Simulation summary

formula	space group	case	method	remark	result
a fault with a vector of about [0.44 -0.38 0.5], which began as the Al-rich antiphase boundary on (2 1 0) with displacement vector 1/2[1 -1 1] in CsCl-type RhAl	-	-	PBEsol + Landauer transport	the same calculation in r2SCAN missed its lab check on pure metals' clean boundaries; it slid to another displacement vector as it relaxed	specific resistance 1.69 fΩ m²; mean electron reflection probability 43.0 %; Landauer conductance per area 0.2551 ×10¹⁵ S/m²
HfO2	Pca21	interstitial H, charge 0, spin 1/2, about C1 symmetry	DD-PBE0 on HSE06 geometries	this charge is never the stable one; the electron may be partly the host's own	net spin on all the H atoms 0.28 electrons; net spin on all the Hf atoms 0.39 electrons; net spin on all the O atoms 0.33 electrons
TiSi grain boundary (FeB structure type, asymmetric, 56°, planes (5 1̄ 2)/(2 1̄ 1̄))	-	-	r2SCAN + Landauer transport	this method missed its lab check on pure metals' clean boundaries; a lower structure may exist	specific resistance 6.00 fΩ m²; mean electron reflection probability (incident from the (5 -1 2) grain) 59.1 %; mean electron reflection probability (incident from the (2 -1 -1) grain) 59.2 %; Landauer conductance per area 0.09859 ×10¹⁵ S/m²
gaseous Fe(CO)3(OH2)	-	name: aquatricarbonyliron	B2GP-PLYP-D3(BJ)//ωB97X-D3(BJ)	not checked against measurements; spin-contaminated	vertical ionization energy 6.93 eV; vertical electron affinity 0.34 eV
Al(CH₃)₃* → Al(CH₃)₂* + CH₃* on Mo(321)	-	-	rev-vdW-DF2	this method puts whole depositions too far uphill	reaction energy (each species adsorbed separately) -0.74 eV
β-gallium oxide	No. 12	N_O, O site, CN = 4 (Ga), d_avg = 2.01 Å, M = 1 μB (q = 0), 0 μB (q = -1), metastable at q = 0	DD-r2SCAN	-	mass-weighted displacement ΔQ between the charge states (0/-1) 3.24 amu^½ Å; largest displacement of an atom between the charge states (0/-1) 0.25 Å
α-quartz silica	No. 154	(Zr_Si + Fᵢ) complex, charge -1, atom: O with 1 Si at 1.58 Å and 1 Zr at 1.99 Å, 2.0 Å from the defect	r²SCAN	-	Bader charge of O (ground state) -1.46 e; change in the Bader charge of O (from the perfect crystal) 0.16 e
gaseous Cu(NMe3)	-	name: (trimethylamine)copper	ωB97M-V//ωB97X-D3(BJ)	not checked against measurements	adiabatic ionization energy 5.47 eV
1T-PtSe₂ monolayer, free-standing, with one top-side Se point vacancy and one Hf atom	-	at its adsorption site for approach from above, sheet supercell of 47 atoms	HSE06+rVV10 on r2SCAN+rVV10 geometries	-	highest filled level relative to the vacuum (on the atom's side) -5.70 eV; lowest empty level relative to the vacuum (on the atom's side) -3.98 eV
diamond (carbon)	-	Ni_C, spin state with total moment 1 μB for defect charge +1 and 2 μB for defect charge 0	HSE06	the spin is unsure	transition level above valence band (+1/0) 1.39 eV; transition level below conduction band (+1/0) 3.91 eV
a-InGaZnO (In:Ga:Zn = 5:1:3)	-	O atom (neighbours Zn at 1.95 Å (which has 4 O), Ga at 2.06 Å (5 O), In at 2.10 Å (5 O), In at 2.34 Å (6 O)), defect-free quenched configuration #4	r2SCAN ΔSCF	not checked against measurements; a learned potential made the glass	core-level O 1s binding-energy shift (relative to its element's mean in the defect-free film) 0.13 eV
a-InGaZnO (In:Ga:Zn = 1:3:6)	-	Zn atom (neighbours O at 1.92, 1.95 and 2.00 Å; nearest metal Zn at 2.93 Å; 1.85 Å from the defect) at an O vacancy (charge +1; the missing O was bonded to 1 Ga and 3 Zn; nearest metals Ga at 1.8 Å, Zn at 1.9 Å, Zn at 2.1 Å, Zn at 2.6 Å and Zn at 3.3 Å)	r²SCAN	a learned potential made the glass; this form is never the stable one in HSE06	net s spin on the atom (in its PAW sphere) 0.030 electrons; net p spin on the atom (in its PAW sphere) 0.037 electrons; net d spin on the atom (in its PAW sphere) 0.010 electrons